Computed values

Compound  Space group  Case  observed  Theory  Remark  Result
WSeS (tungsten sulfide selenide)  No. 164  superlattice with a 4 + 4 repeat  -  PBE+D3(BJ)  doubtful  average high-frequency dielectric constant 12.51; static refractive index n(0) averaged over directions 3.536
HfTiO4  I-4m2  1 + 1 superlattice  HfTiO4 (orthorhombic, Pbcn): refractive index 2.08 (film, at 550 nm, as deposited, XPS Hf:Ti 0.48:0.52)  LDA  -  average high-frequency dielectric constant 5.438; static refractive index n(0) averaged over directions 2.332; optical birefringence (extraordinary minus ordinary) -0.145